Calculated properties

Crystal, Space group, System, Functional, Remark, E_form [eV atom⁻¹], expt.
ScPSe2S2, #2, -, r2SCAN+rVV10, -, -0.97, -
CaCuO2, P4/mmm, -, r2SCAN, -, -2.00, -
Mg0.125Ge0.875Se, #71, disordered solid solution, r2SCAN+rVV10, "The cell didn't keep the structure that is given, since the atoms of one kind of site moved 0.17 Å together, so its values are those of a distorted form; The semilocal gap was 0.09 eV narrower at other k-points than at the end members' valleys, so the gap is too wide by about that", -0.33, -
lead titanium oxide (PbTi3O7), #11, -, r2SCAN, -, -2.98, -
Gd1.5La0.5O3, #206, disordered solid solution, r2SCAN, -, -3.70, -
calcium mercury bromide (CaHg3Br8), #166, -, r2SCAN+rVV10, -, -0.96, -
strontium niobium vanadium oxide (SrNb2V2O11), #8, -, r2SCAN, -, -2.87, -
Zn0.75Mg0.25Se, #186, disordered solid solution, r2SCAN+rVV10, -, -0.97, -
Nb0.75Zr2.25Zn3N, #227, disordered solid solution, r2SCAN, -, -0.78, -
beta-CrPO4, Cmcm, -, r2SCAN+U, -, -2.47, -
Cu2Zn0.25Mg0.75SiS4, Pmn21, random alloy, r2SCAN, -, -0.80, -
Ru0.25Ta1.75O5, #15, disordered solid solution, r2SCAN, -, -2.81, -
infinite-layer SrCuO2, P4/mmm, -, r2SCAN, -, -1.93, -
CaIr0.25Pt0.75O3, Cmcm, random alloy, r2SCAN, -, -1.82, -
MnSiN2, #33, -, r2SCAN, -, -1.04, -
Gd0.5In1.5O3, #206, disordered solid solution, r2SCAN, -, -2.29, -
PdS0.5Se0.5, #84, disordered solid solution, r2SCAN, -, -0.42, -
RbH2SBr, #51, -, r2SCAN+rVV10, -, -0.87, -
strontium yttrium sulfide (SrY2S4), #62, -, r2SCAN, -, -2.46, -
antimonselite (Sb2Se3), -, -, r2SCAN+rVV10, -, -0.29, "formation enthalpy -30.5 kcal/mol (298 K, high-temperature calorimetry)"
Zr2.5Y2.5Ge3, #193, disordered solid solution, r2SCAN, -, -0.83, -
Cr2SiO4, #70, -, r2SCAN+U, -, -2.38, -
nickel palladium phosphide (NiPdP), #189, -, r2SCAN, -, -0.47, -
AlVTe2O8, P21/c, -, r2SCAN+rVV10, -, -2.02, -
VFeO3, #167, disordered solid solution, r2SCAN+U, -, -2.10, -
Ba4Y2Cu5FeO14, #65, -, r2SCAN, -, -2.15, -
SrHf0.25Zr0.75O3, #62, disordered solid solution, r2SCAN, -, -3.61, -
mercury aluminum bromide (HgAlBr4), #2, -, r2SCAN+rVV10, -, -1.01, -
CaCo4(TeO3)4Cl2, C2/c, -, r2SCAN+U+rVV10, -, -1.44, -
Mn3Sn2 intermetallic, #62, -, r2SCAN, -, -0.06, -
CuPdF6, P-1, -, r2SCAN, -, -1.61, -
CdS0.743Te0.257, #216, disordered solid solution, r2SCAN+rVV10, -, -0.69, -